Computed values

We ran HSE12 on a freestanding sheet of CdAt2 and found that its ionization energy is 6.61 eV. When the (0 0 1) TiPd4 surface (space group I4/m) (7.7 Å film) is calculated with LDA (remark: doubtful: it includes the strain energy of another functional's geometry), the surface energy is 2.24 J/m². When an I dopant on a Br site in RbBrCl2 (space group R-3m) (1 in 12) is calculated with r2SCAN+rVV10, the substitution energy is -0.21 eV. We ran GGA-PBEsol on a Hg dopant on a Cd site in stannite Cu2CdSnS4 (1 in 4) and found that its substitution energy is 0.83 eV. We ran HSE on the (1 0 0) CaFeO2Cl surface (space group C2/m) (9.4 Å film) (remark: not the ground state) and found that its electron affinity is 4.70 eV. When the (0 0 1) Y3Cu2Zn4 surface (space group C2/m) (7.6 Å film) is calculated with r²SCAN, the density of states within about 0.2 eV of the Fermi level is 0.917 states/eV per atom. We ran HSE on Ca3NbVO8 (space group Cm) and found that its computed band gap is 5.13 eV. We ran GGA-PBEsol on a Pb dopant on an In site (site 1 of 2) in Au12CuIn3 (space group P4/mmm) (1 in 6) and found that its substitution energy is 0.95 eV.